DFT results

1. InGa3Al2P6 [#156]: DFT-PBEsol mean atomic volume 21.0 Å3/atom